DFT results

4H-silicon carbide, S(C)–V(Si) center, 4H polytype, charge +1, spin 3/2, on the hexagonal site of Si and the quasi-cubic site of C, about Cs symmetry, nucleus: Si with 4 C at 1.85 to 1.90 Å, 1.85 Å from the atom with the most spin, mean of 2 alike
functional: PBEsol on HSE06 geometries
remark: a state with opposed spins is lower; the ground state is unsure; the isotropic part lacks core polarization
isotropic ²⁹Si hyperfine coupling a: 8.20 MHz
axial ²⁹Si hyperfine coupling b (A∥ = a + 2b): -0.14 MHz

silicon-I, Au(Si)–Se(Si) center, charge +1, spin 1, about C3v symmetry, nucleus: Si with 4 Si at 2.35 to 2.36 Å, 5.84 Å from the atom with the most spin, mean of 3 alike
functional: PBEsol on HSE06 geometries
remark: the ground state is unsure; the isotropic part lacks core polarization
isotropic ²⁹Si hyperfine coupling a: -5.31 MHz
axial ²⁹Si hyperfine coupling b (A∥ = a + 2b): -1.47 MHz